First-principles data

PBE0-D3(BJ)//ωB97X-D3(BJ) run on gas-phase ion-pair formation e⁻ + InMe2(OSiMe3) → InMe(OSiMe3)⁺ + CH3⁻ + e⁻ (remark: not checked against measurements) finished: thermodynamic threshold energy at 0 K = 9.00 eV
r2SCAN-D4//ωB97X-D3(BJ) run on gas-phase dissociative ionization e⁻ + InMe2(CF3) → InMe2 + CF3⁺ + 2 e⁻ (remark: not checked against measurements) finished: thermodynamic threshold energy at 0 K = 11.66 eV
a collision-limit estimate on ωB97M(2)//PBE0-D3(BJ) run on gas-phase reaction SnCl3I → SnCl3 + I (remark: not checked against measurements) finished: log10 of the upper-bound first-order rate constant (s⁻¹) in the high-pressure limit at 200 °C = -9.9, log10 of the upper-bound first-order rate constant (s⁻¹) in the high-pressure limit at 300 °C = -5.2, log10 of the upper-bound first-order rate constant (s⁻¹) in the high-pressure limit at 400 °C = -2.0
PBEsol (partly with r2SCAN force constants) + T-matrix and Boltzmann transport run on zinc-blende InP, nickel interstitial defect, uncharged defects, concentration 1×10^20 cm^-3 (remark: the same calculation in r2SCAN missed its lab check) finished: loss of lattice thermal conductivity (LTC) at room temperature = 62 %, additional thermal resistivity at room temperature = 32 m K/kW
transition-state theory on HSE06-D3(BJ)//r2SCAN+rVV10 run on AlN(10-10), with one NH2 on each top Al and one H on each top N, reaction N-H* + AlMe2Cl → N-AlMeCl* + CH4 (first ligand exchange), 0.93 nm² cell (remark: r2SCAN+rVV10 missed its lab check on barriers) finished: base-10 logarithm of the per-site rate (s⁻¹, per free site) of barrier crossing from the gas at 1 Torr and 400 °C = 3.6, log10 of the rate coefficient in s⁻¹ for crossing the barrier out of the adsorbed state at 100 °C = -3.7, log10 of the rate coefficient in s⁻¹ for crossing the barrier out of the adsorbed state at 200 °C = -0.2, log10 of the rate coefficient in s⁻¹ for crossing the barrier out of the adsorbed state at 300 °C = 2.1, log10 of the rate coefficient in s⁻¹ for crossing the barrier out of the adsorbed state at 400 °C = 3.7
LAK on r2SCAN geometries run on glassy InGaZnO4, O atom (bonded to 1 In, 2 Ga and 1 Zn; to 2 Ga and 1 Zn without the defect; 3.69 Å from the defect) at interstitial H (charge -1; as H on metal; nearest metals In at 1.7 Å, Ga at 1.9 Å, Ga at 2.9 Å, In at 3.4 Å and In at 3.5 Å) (remark: such values missed their lab check; a learned potential made the glass; usually not the lowest form at this charge) finished: nuclear quadrupole coupling constant C_Q of ¹⁷O = 1.33 MHz
CCSD(T)//ωB97X-D3(BJ) run on gas-phase dissociation Ga(OMe)3 → Ga(OMe)2 + OCH3 (remark: not checked against measurements) finished: BDE at 0 K = 3.89 eV
ωB97M-V//ωB97X-D3(BJ) run on gaseous SiH3(OSiMe3), name: (trimethylsiloxy)silane (remark: not checked against measurements) finished: vertical ionisation energy (VIE) = 10.24 eV, adiabatic IP = 9.33 eV